Simulation summary

| Compound | Case | Functional | Remark | ⁸⁹Y HFC principal value (smallest in magnitude) [MHz] | Yttrium-89 principal hyperfine coupling of intermediate magnitude [MHz] | Yttrium-89 principal hyperfine coupling of greatest magnitude [MHz] |
|---|---|---|---|---|---|---|
| 2H-aluminium nitride | Be–Y complex (Be_{Al}–Y_{Al}), charge 0, spin 1/2, about C1 symmetry, nucleus: Y with 5 N at 2.13 to 2.87 Å, part of the defect, 2.19 Å from the atom with the most spin | HSE06 | the isotropic part lacks core polarization | -27.6 | -28.0 | -64.2 |
| cubic yttrium sesquioxide | Si–vacancy complex (Si_{Y}–V_{O}), charge 0, spin 1/2, on the Y site with 6 O at a mean 2.28 Å, about C1 symmetry, nucleus: Y with 5 O at 2.21 to 2.32 Å, 3.22 Å from the atom with the most spin | HSE06 | this charge is never the stable one; the isotropic part lacks core polarization | 0.94 | 5.79 | 6.40 |